formation of H2O and GaCl2(OAsH2)(H2O) from H2O2 and GaCl2(AsH2)(H2O) in aqueous solution, non-ionized species at 1 mol·L⁻¹ in pure water, solvent not modeled explicitly by ωB97M-V/C-PCM//B3LYP-D4 (remark: checked against only a few measurements) → Gibbs energy of reaction at 25 °C -297.3 kJ/mol
aqueous reaction HF + H16Si10 (SMILES [SiH2]1[SiH]2[SiH2][SiH]3[SiH2][SiH]1[SiH2][SiH]([SiH2]2)[SiH2]3) → H15FSi10 (SMILES F[SiH]1[SiH]2[SiH2][SiH]3[SiH2][SiH]([SiH2]2)[SiH2][SiH]1[SiH2]3) + H2, non-ionized species at 1 mol·L⁻¹ in pure water, solvent not modeled explicitly by ωB97M-V/SMD//B3LYP-D4 (remark: checked against only a few measurements; the continuum hydrates HF too weakly) → Gibbs energy of reaction at 25 °C -75.1 kJ/mol, electronic energy of reaction -72.4 kJ/mol
formation of SiH2(OH)2 and SiH3(OH) from H2O and SiH2(OH)(SiH2OH) in aqueous solution, non-ionized species at 1 mol·L⁻¹ in pure water, solvent not modeled explicitly by LC-ωPBE-D3(BJ)/SMD//B3LYP-D4 (remark: checked against only a few measurements) → Gibbs energy of reaction at 25 °C -114.0 kJ/mol
the aqueous reaction SiF3(OSi(OSiH3)3) + H3PO4 → SiF3(OP(O)(OH)2) + Si(OH)(OSiH3)3, undissociated molecules at 1 mol/L in pure water, no explicit solvent by ωB97M-V/SMD//B3LYP-D4 (remark: checked against only a few measurements) → Gibbs energy of reaction at 25 °C 19.7 kJ/mol, electronic energy of reaction 25.2 kJ/mol
formation of HCl and SiF(OH)3 from HF and SiCl(OH)3 in aqueous solution, non-ionized species at 1 mol·L⁻¹ in pure water, solvent not modeled explicitly by ωB97M-V/SMD//B3LYP-D4 (remark: checked against only a few measurements; the continuum hydrates HF too weakly) → Gibbs energy of reaction at 25 °C -43.9 kJ/mol, electronic energy of reaction -37.9 kJ/mol
reaction producing Sn(OH)3(OOH) plus Zn(OH)2(H2O)2 from Zn(OH)(OSn(OH)3)(H2O)2 and H2O2 in aqueous medium, non-ionized species at 1 mol·L⁻¹ in pure water, solvent not modeled explicitly by PBE0-D3(BJ)/SMD//B3LYP-D4 (remark: checked against only a few measurements) → Gibbs energy of reaction at 25 °C 22.4 kJ/mol
formation of CH3COOH and SiH2F(OH) from CH3C(O)OOH and SiH3F in aqueous solution, non-ionized species at 1 mol·L⁻¹ in pure water, solvent not modeled explicitly by PBE0-D3(BJ)/SMD//B3LYP-D4 (remark: checked against only a few measurements) → Gibbs energy of reaction at 25 °C -438.0 kJ/mol
H3PO4 + Si(OH)2(OSiH3)(CH2SiH3) → Si(OH)2(CH2SiH3)(OP(O)(OH)2) + SiH3(OH) in water, non-ionized species at 1 mol·L⁻¹ in pure water, solvent not modeled explicitly by PBE0-D3(BJ)/SMD//B3LYP-D4 (remark: checked against only a few measurements) → Gibbs energy of reaction at 25 °C 6.8 kJ/mol